Simulation summary

Q: What does r2SCAN meta-GGA give for a Zn atom (bonded to 5 O at 1.94 to 2.18 Å) in InGaZnO4 in a low-density amorphous state at 5.53 g/cm³ (defect-free quenched configuration #5) (remark: such values missed their lab check; a learned potential made the glass; the sign means little, as η is near 1)?
A: The quadrupole coupling C_Q of ⁶⁷Zn is -18.6 MHz and the field-gradient asymmetry η is 1.

Q: What does r2SCAN meta-GGA give for a Zn atom (bonded to 4 O; 3.73 Å from the defect) at an O vacancy holding two H (charge 0; as two H on metals; the missing O was bonded to 3 In; nearest metals In at 2.0 Å, In at 2.1 Å, In at 2.3 Å, In at 2.8 Å and In at 3.3 Å) in amorphous In-Zn mixed oxide with a molar In-to-Zn ratio of 5:1 (remark: such values missed their lab check; a learned potential made the glass)?
A: The quadrupole coupling C_Q of ⁶⁷Zn is -17.2 MHz and the field-gradient asymmetry η is 0.35.

Task: estimate the LAK on r²SCAN geometries result for a Zn atom (bonded to 4 O at 1.96 to 2.13 Å) in amorphous In-Zn mixed oxide with a molar In-to-Zn ratio of 1:3 (defect-free quenched configuration #4) (remark: such values missed their lab check; a learned potential made the glass).
Answer: quadrupole coupling C_Q of ⁶⁷Zn 23.7 MHz